{"formula": "wurtzite SiGe", "sg": "P63mc", "case": "(11-20) surface, 7.9 Å film, hydrogen-capped", "xc": "MACE-MPA-0 (machine-learned potential)", "surface energy γ relative to the bulk crystal and gas-phase H2 [J/m²]": 0.164}
{"formula": "Ge-IV (110) surface", "case": "9.8 Å layer with hydrogen surface passivation", "xc": "DFT (r2SCAN)", "remark": "doubtful: it includes the strain energy of another functional's geometry", "surface energy γ relative to the bulk crystal and gas-phase H2 [J/m²]": 0.371}